We ran r2SCAN meta-GGA on InCuPtPd (space group I-4m2) and found that its heat of formation is -0.5 eV/atom.